DFT results

* MgIr2Si (space group Fm-3m), (110) surface, 4.2 Å film: PBEsol electronic density of states near the Fermi level (within about 0.2 eV) 0.813 states/eV per atom
* 6H-ZnS, neutral sulfur monovacancy (V_S) (site 3 of 3), 36-atom host supercell, Zn-rich regime: PBEsol ΔE_f 2.1 eV
* WMoO6 (tungsten molybdenum oxide) (space group #31), two-dimensional structure, number of layers: 3: rVV10 direction-averaged hole mass m_h (harmonic mean) 1.230 m0
* Sc2Pt3Si2 (scandium platinum silicide) (space group #55), neutral platinum monovacancy (V_Pt) (4-fold site), 28-atom supercell: PBE electronic density of states near the Fermi level (within about 0.4 eV) 0.339 states/eV per atom
* MoVTe4 (molybdenum vanadium telluride) (space group #187), neutral vanadium monovacancy (v_V), supercell size: 24 atoms, reference: pure elements: MACE-MPA-0 (machine-learned potential) (remark: doubtful: it includes the strain energy of another functional's geometry) ΔE_f 1.8 eV
* W3MoS8 (tungsten molybdenum sulfide) (space group #187), neutral native molybdenum interstitial (Mo_i), 48-atom supercell: PBE+D3(BJ) (remark: doubtful: the moment doesn't fit the electron count, so bands are partly filled on this k-mesh) calculated HOMO-LUMO energy gap ΔE_HL 0.000 eV
* HfTiGa4 (space group I-4m2), Hg substituting for Ga (next to 6 Ga, 2 Hf and 4 Ti), 1 in 16: PBE (remark: doubtful: it includes the strain energy of another functional's geometry) substitution energy E_sub 0.8 eV
* orthorhombic Bi2Se3 (space group Pnma), (100) surface, 11.7 Å film: PBE avg. NN distance r_NN 2.777 Å, film thickness t from the outermost nuclear positions 11.82 Å, minimum interatomic distance 2.691 Å
* CsOs2O6 (cesium osmium oxide) (space group #141), hydrogen substituting for oxygen (H_O), 1 out of 24: PBEsol substitution energy E_sub 2.3 eV
* Co-Ag compound CoAg (space group #187): PBEsol net magnetic moment μ 0.9 μB per atom
* Pb3ZrTi2O9 (lead zirconium titanium oxide) (space group #6), neutral lead monovacancy (V_Pb) (6-fold site), 30-atom supercell: PBE0 calculated HOMO-LUMO energy gap ΔE_HL 2.541 eV
* As2S3 (space group #12): HSE06+D3(BJ) calculated band-gap energy 1.4 eV; vs expt.: As2S3 (amorphous, glass): band gap 2.5 eV